First-principles data

Q: What does PBEsol give for orthorhombic sodium nickel dioxide (space group Cmcm) (AFM, alternating (110) planes) (remark: doubtful: the average over energy may be far from the value at the Fermi level itself, and can even change the other way)?
A: The electronic DOS in a window of about ±0.4 eV centered on the Fermi energy is 0.374 states/eV per atom.

Q: What does PBEsol give for tetragonal Sr$_2$HfSnO$_6$ (space group P4/mmm) (pressure: 5 GPa)?
A: The a is 4.052 Å, the cell length c is 8.048 Å, the mass density is 7.144 g/cm³ and the mean nearest-neighbour distance is 2.181 Å.

Task: estimate the r2SCAN result for monoclinic TiNb$_2$Mo$_5$ (space group Cm) (under biaxial strain of -2.4% in the (001) plane).
Answer: volume per atom 15.8 Å3/atom

Q: What does MACE-MPA-0 (machine-learned potential) give for Ga2TaNbO8 (space group I-4m2)?
A: The bulk modulus B$_0$ is 217 GPa.

Q: What does revPBE give for AlInB2Sb4 (space group P-4m2) (-2% biaxial strain in the (110) plane)?
A: The electronic DOS in a window of about ±0.4 eV centered on the Fermi energy is 0.093 states/eV per atom.

Task: estimate the PBEsol result for tetragonal InGeSbTe$_4$ (space group I$\bar{4}$m2).
Answer: electronic DOS in a window of about ±0.2 eV centered on the Fermi energy 0.395 states/eV per atom

Q: What does PBEsol give for cubic gallium(III) antimonide (under biaxial strain of -1% in the (001) plane)?
A: The mass density is 5.633 g/cm³, the mean nearest-neighbour distance is 2.637 Å, the shortest bond length from Sb to its first coordination sphere is 2.637 Å, the longest Sb–X distance (X = first-shell neighbor) is 2.637 Å and the perpendicular strain ε$_⊥$ along the (001) normal is 0.918 %.
When unstrained GaSb (zincblende, F-43m) is measured, the density is 5.63 g/cm³ (300 K).

Task: estimate the SCAN result for MnSe2 (space group Pa-3) (no spin) (remark: doubtful).
Answer: electronic DOS in a window of about ±0.4 eV centered on the Fermi energy 1.318 states/eV per atom

Task: estimate the PBE result for Pb4HfO6 (space group R-3c).
Answer: hole effective mass (harmonic mean over directions) 0.837 m_e

Q: What does SCAN give for tetragonal Li$_2$InSb (space group P4/mmm) (under biaxial strain of +0.8% in the (001) plane)?
A: The electronic DOS in a window of about ±0.2 eV centered on the Fermi energy is 0.275 states/eV per atom and the average band velocity magnitude at E$_F$ is 10.84 10⁵ m/s.

Q: What does PBEsol give for trigonal Sn$_4$C$_9$Si$_3$ (space group P3m1)?
A: The electronic DOS in a window of about ±0.4 eV centered on the Fermi energy is 0.168 states/eV per atom.

Q: What does HSEsol give for tetragonal ordered In$_{0.75}$Ga$_{0.25}$S (space group I422) (pressure: 0.5 GPa)?
A: The calculated smallest direct gap is 0.645 eV.

Q: What does PBE give for tetragonal RuCuAl$_4$ (space group P4/nmm) (under biaxial strain of -2% in the (001) plane) (remark: without LO-TO splitting)?
A: The highest optical phonon frequency at Γ is 327 cm^-1.

Task: estimate the PBEsol result for tetragonal Ba$_2$ScGaO$_4$F$_2$ (space group I4/mmm).
Answer: average electron effective mass 0.48 m_e

Q: What does PBE give for tetragonal ordered Hf$_{0.5}$Zr$_{0.5}$S$_2$ (space group I4$_1$/a)?
A: The hole effective mass (harmonic mean over directions) is 0.509 m_e.

Q: What does PBEsol give for orthorhombic Co$_2$ZrSnH$_6$ (space group Amm2) ((001) plane strained biaxially by +1.6%, remaining dimensions unchanged)?
A: The net spin moment is 0.05 μB/atom.

Q: What does PBE give for TaWN2 (space group Pmm2) (+1.5% biaxial strain in the (001) plane, other dimensions held)?
A: The electronic DOS in a window of about ±0.4 eV centered on the Fermi energy is 0.412 states/eV per atom, the E$_{strained}$ − E$_{unstrained}$ is 12.93 meV atom⁻¹ and the mean biaxial stress (tension positive) is 12.47 GPa.

Task: estimate the PBEsol result for Pt2Mo-type VNi$_2$ (space group Immm).
Answer: formation energy -0.26 eV/atom

Q: What does PBE give for tetragonal Bi$_2$ScAlO$_6$ (space group P4/mmm)?
A: The mass density is 7.941 g/cm³, the mean nearest-neighbour distance is 2.082 Å, the a is 3.968 Å, the cell length c is 7.783 Å and the mean distance between the bismuth site and the 12 closest atoms is 2.788 Å.

Task: estimate the r2SCAN+D3(BJ) result for monoclinic ordered PtS$_{0.25}$SeTe$_{0.75}$ (space group Cm) (under biaxial strain of +2.4% in the (001) plane).
Answer: a 22.54 Å, b-axis length 3.922 Å, cell length c 6.523 Å, mass density 9.062 g/cm³, mean nearest-neighbour distance 2.539 Å and shortest bond length from Pt to its first coordination sphere 2.432 Å

Task: estimate the LAK result for caesium silver antimony bromide double perovskite.
Answer: calculated bandgap energy 1.31 eV
In experiments on it, the band gap is 1.64 eV (double perovskite, indirect).

Q: What does PET-OMAD-S (machine-learned potential) give for orthorhombic InSbPAs (space group Pmm2) (under biaxial strain of +1.5% in the (010) plane)?
A: The volume per atom is 22.7 Å3/atom.

Task: estimate the PBEsol result for Cu2PI (space group R-3m).
Answer: electronic DOS in a window of about ±0.2 eV centered on the Fermi energy 0.532 states/eV per atom and average band velocity magnitude at E$_F$ 6.548 10⁵ m/s

Task: estimate the PET-OMat-S (machine-learned potential) result for orthorhombic ordered Ta$_{0.5}$Nb$_{0.5}$O$_2$ (space group Cmmm).
Answer: bulk modulus B$_0$ 232 GPa